Calculations on Si: silicon with 4 H added, structure 3cc107 with PBEsol yield an E − E_initial of -2.49 eV.